Simulation summary

[PET-OMat-S (machine-learned potential)] hexagonal CrGa2 (P6/mmm): average volume per atom = 15 Å³ per atom